DFT results

cubic RuTi (No. 221), Sb atom occupying a Ru lattice site (Sb_Ru) | r²SCAN | partial charge on antimony from Bader analysis: -0.97 e | magnetic moment on the Sb atom: 0 μ_B | V_rel: 7.6 Å3 | nearest Sb–Ti separation: 2.76 angstrom | nearest Sb–Ru separation: 3.05 angstrom
hexagonal Ti₃SiC₂ (No. 194), Sb atom occupying a C lattice site (Sb_C) | r²SCAN | partial charge on antimony from Bader analysis: -0.89 e | magnetic moment on the Sb atom: 0 μ_B | V_rel: 23.0 Å3 | nearest Sb–Ti separation: 2.41 angstrom | nearest Sb–C separation: 3.12 angstrom
H-terminated Si(100)-(2×1) (one H per dimer atom), Sb atom (in C4H12N2Sb; bonded to 2 N, and to Si of the surface) of the adsorbed product of the step Si-H* + Sb(NMe2)3 → Si-Sb(NMe2)2* + HNMe2, θ = 0.85 nm⁻² | r2SCAN on r2SCAN+rVV10 geometries (remark: the product may have lower forms; less sure, as electrons probably drifted into a level that the hole pulls down) | Bader charge on Sb in the core-hole state, including the charge of the hole: 1.07 e | Bader electron gain ΔN of the adsorbate in response to core ionization (overestimates the transferred charge): 0.61
β-Si₃N₄(0001) slab terminated by 6.0 NH₂ and 6.0 NH per square nanometer of surface, Sb atom (in Cl2Sb; bonded to 2 Cl, and to N of the surface) of the adsorbed product of the step N-H* + SbCl3 → N-SbCl2* + HCl, θ = 0.67 nm⁻² | r2SCAN on r2SCAN+rVV10 geometries (remark: the product may have lower forms; less sure, as electrons probably drifted into a level that the hole pulls down) | Bader charge on Sb in the core-hole state, including the charge of the hole: 1.79 e | Bader electron gain ΔN of the adsorbate in response to core ionization (overestimates the transferred charge): 0.39
tetragonal TiAlN₂ (No. 141), Sb interstitial migration, ordered phase of the alloy | r²SCAN | QTAIM charge of Sb in the ground-state configuration: -1.54 e | local magnetic moment on Sb in the most stable configuration: 0 μ_B | ΔV_rel (ground state): 35.4 Å3 | shortest Sb-Al distance in the lowest-energy state: 2.34 angstrom | shortest Sb-Ti distance in the lowest-energy state: 2.38 angstrom | shortest Sb-N distance in the lowest-energy state: 2.88 angstrom
cubic Ag (No. 225), vacancy-assisted Sb migration, substituting for Ag, as a complex with a vacant Ag site | r²SCAN | QTAIM charge of Sb in the ground-state configuration: 0.04 e | local magnetic moment on Sb in the most stable configuration: 0 μ_B | ΔV_rel (ground state): 1.7 Å3 | shortest Sb-Ag distance in the lowest-energy state: 2.89 angstrom
cubic RhAl (No. 221), Sb atom occupying an Al lattice site (Sb_Al) | r²SCAN | partial charge on antimony from Bader analysis: 0.53 e | magnetic moment on the Sb atom: 0 μ_B | V_rel: 9.0 Å3 | nearest Sb–Rh separation: 2.61 angstrom | nearest Sb–Al separation: 3.04 angstrom
additional antimony atom in the amorphous Ti₃₅Al₁₅N₅₀ matrix, relaxed from the largest voids, site-averaged | r²SCAN (remark: a learned potential made the glass) | net Bader charge on Sb at the saddle point of the lowest-barrier jump: -0.61 e | Sb Bader volume in the transition state for the lowest-barrier migration hop: 28.6 Å3 | magnetic moment of Sb at the easiest hop's saddle: 0 μ_B | nearest-neighbor distance of Sb at the saddle point of the lowest-barrier hop: 2.22 angstrom